Simulation summary

When Mg$_3$Sc$_4$Ta [P4/mmm] is calculated with LDA, the DOS within ~0.2 eV of E$_F$ is 1.208 states/eV per atom.
When cubic Mn$_2$RuSn [F$\bar{4}$3m] (on the lattice of Mn2FeSn) is calculated with LDA (VWN), the DOS within ~0.2 eV of E$_F$ is 1.982 states/eV per atom, the mean Fermi speed is 1.277 10⁵ m/s, the spin polarization near the Fermi level is -0.30 % and the maximum atom-resolved spin moment is 2.787 μ_B.
When tetragonal Ba2RuSnO6 [P4/mmm, No. 123] is calculated with HSE (remark: doubtful; without LO-TO splitting), the highest optical phonon frequency at Γ is 716 cm^-1.
When tetragonal scheelite bismuth vanadium tetraoxide (+2% uniaxial strain along [001]) is calculated with HSE, the computed minimum direct band gap is 3.413 eV.